Task: estimate the r2SCAN with HSE06 band edges + a polaron self-interaction correction result for Y_Si in alpha-quartz silicon(IV) oxide (remark: a charge may not be stable; such peaks were too low in GaN; this method missed its lab check on levels).
Answer: vertical emission energy for radiative electron capture by the 0 state 2.58 eV

Q: What does rev-vdW-DF2 give for benzaldehyde adsorbed on bare Mo(110) (molecular adsorption, coverage 0.89 nm⁻²)?
A: The shortest O-Mo bond length between adsorbate and surface is 1.99 Å.

Q: What does r2SCAN give for barium-doped tetragonal Hf₀.₅Zr₀.₅O₂ (space group P42/nmc) with Ba on 3.12% of its cation sites and compensating vacancies on 1.56% of its O sites (Zr₁₆Hf₁₅BaO₆₃ SQS supercell, one configuration, matched to the polar phase's (111) plane at -2% biaxial strain, own lowest-energy orientation) (remark: not checked against measurements; the tetragonal cell is distorted, and is tetragonal only on average)?
A: The pseudocubic lattice parameter, shortest axis is 5.140 Å, the middle pseudocubic lattice parameter is 5.145 Å and the longest cell edge in the pseudocubic setting is 5.242 Å.

Task: estimate the HSE06 on r2SCAN geometries result for a Zn atom (bonded to 4 O; 3.02 Å from the defect) at an O vacancy holding two H (charge 0; as two H on metals; the missing O was bonded to 1 Ga and 3 Zn; nearest metals Zn at 1.6 Å, Ga at 1.9 Å, Zn at 1.9 Å, Zn at 3.0 Å and Zn at 3.2 Å) in a-GaZnO (Ga:Zn = 1:2) (remark: such values missed their lab check; a learned potential made the glass).
Answer: QCC C_Q for Zn-67 -27.9 MHz

Task: estimate the PBE0-D3(BJ)//ωB97X-D3(BJ) result for the gas-phase dissociation ZnEt(NEtMe) → Zn(NEtMe) + C2H5 (remark: not checked against measurements).
Answer: energy required to break the bond at T = 0 K 2.88 eV

Task: estimate the DLPNO-CCSD(T)/CBS//B3LYP-D4 plus ωB97M-V/SMD solvation result for Si–N bond cleavage by aqueous HF₂⁻ in the silicon nitride cluster model SiF₃-NH₂ (associative attack at 1 molar etchant, with 3 more water molecules included explicitly) (remark: this method missed its lab check; another path, with a much lower barrier, may be taken instead; ωB97M-V's Si-N barriers are far below those from measured etch rates).
Answer: overall free-energy barrier ΔG‡ (25 °C, largest climb from the reactants or any earlier minimum) 44.1 kJ mol⁻¹ and log10 of the reaction rate per bond in 1/s from the Eyring equation at 25 °C with 1 M etchant 5.1

Q: What does r2SCAN+rVV10 give for tetragonal (P42/nmc) HfO2 with Al on 12.5% of the cation sites, Si on 6.25% of the cation sites and compensating vacancies on 3.12% of the O sites (stress-free, one quasi-random Hf26Al4Si2O62 cell) (remark: not checked against measurements; the tetragonal cell is distorted, and is tetragonal only on average)?
A: The VRH bulk modulus is 179 GPa and the shear modulus (Voigt–Reuss–Hill average) is 51 GPa.

Task: estimate the LDA result for wurtzite GaN with Sr on 16.7% of the cation sites and Ge on 16.7% of the cation sites (stress-free, one quasi-random Ga32Sr8Ge8N48 cell) (remark: not checked against measurements; linear only in small fields).
Answer: basal-plane static dielectric constant at fixed strain 11.94 and clamped static relative permittivity along the c axis 13.83

Task: estimate the ωB97M-V//ωB97X-D3(BJ) result for the gas-phase dissociation Rh(acac)(cod)⁻ → Rh(cod)⁻ + acac (acac: acetylacetonato, cod: 1,5-cyclooctadiene) (remark: not checked against measurements; a ground state's spin is unsure; the ion is at best metastable).
Answer: dissociation energy D_0 4.19 eV

Q: What does r2SCAN+rVV10 give for the reaction H(g) + Cl* → HCl(g) (abstraction by a radical) at a surface Si atom on Si(001)-(2×1):Cl (surface cell area 2.36 nm²)?
A: The ZPE correction to the activation barrier, relative to the adsorbed state is -0.01 eV, the ΔE_ZPE of the TS with respect to the separated reactants is 0.02 eV, the ΔZPE_ads before reaction is 0.03 eV and the zero-point energy correction to the reaction energy from the separated reactants to the separated products is 0.14 eV.

Q: What does BEEF-vdW on rev-vdW-DF2 geometries give for an ordered monolayer of the sulfonic acid C8H18O3S (R-SO3H → RSO3* + ½ H2, R = octyl) on bare W(110) surface (Γ = 4.04 molecules nm⁻², 2/cell) (remark: not checked against measurements)?
A: The monolayer formation energy per molecule from the uncoated substrate and the vapor (negative values favorable) is -2.58 eV and the substrate work function before coating is 5.07 eV.

Q: What does ωB97M-V//PBE0-D3(BJ) give for the gas-phase reaction SiHMe(OEt)2 + H2O → SiHMe(OH)(OEt) + EtOH (remark: not checked against measurements)?
A: The ΔH(298 K) of reaction is 5.2 kJ mol⁻¹, the reaction Gibbs free energy at 298 K and 1 bar is -2 kJ mol⁻¹, the reaction Gibbs free energy at 500 K and 1 bar is -8 kJ mol⁻¹ and the reaction Gibbs free energy at 700 K and 1 bar is -15 kJ mol⁻¹.

Task: estimate the rev-vdW-DF2 result for H2 adsorbed on Si-terminated CoSi2(111) precovered with 2.0 Co(Cp) per nm² (1.49 nm² surface supercell).
Answer: Bader net charge Q_ads -0.01 e, work function shift upon adsorption -0.01 eV and largest harmonic frequency of the adsorbed species 4211 cm^-1

Q: What does LAK on r2SCAN geometries give for an In atom (bonded to 5 O; 3.96 Å from the defect) at interstitial H (charge -1; as a hydroxyl; nearest metals In at 2.7 Å, In at 2.8 Å, In at 2.8 Å, Ga at 2.9 Å and Zn at 3.3 Å) in amorphous InGaZnO_x (In/Ga/Zn molar ratio 3/1/2) (remark: such values missed their lab check, which had only other elements; a learned potential made the glass; it may ionize in a larger cell; metals trap two of the electrons, and in HSE06 such forms are almost never as stable as charge +1)?
A: The ¹¹⁵In NMR quadrupolar coupling parameter C_Q is 263 MHz.

Task: estimate the transition-state theory on CCSD(T)//PBE0-D3(BJ) result for the gas-phase reaction Hf(NMe2)4 + H2O → Hf(NMe2)3(OH) + HNMe2 (remark: not checked against measurements; the reactants first form a complex; the barrier from the reactants' complex may be much higher).
Answer: decadic logarithm of the rate per molecule (s⁻¹) at T = 200 °C with 100 Pa of the co-reactant 4.4, decadic logarithm of the rate per molecule (s⁻¹) at T = 300 °C with 100 Pa of the co-reactant 4.0 and decadic logarithm of the rate per molecule (s⁻¹) at T = 400 °C with 100 Pa of the co-reactant 3.7

Q: What does PBEsol + Landauer transport give for the (2̄ 0 1)/(9̄ 1 2) asymmetric boundary (misorientation angle 45°) in CuAl₂ (θ) (remark: the same calculation in r2SCAN missed its lab check on pure metals' clean boundaries)?
A: The area-normalized resistance is 0.861 fΩ m², the R̄ (incident from (2̄ 0 1) grain) is 45.9 %, the R̄ (incident from (9̄ 1 2) grain) is 45.2 % and the area-normalized Landauer conductance is 0.5294 ×10¹⁵ S/m².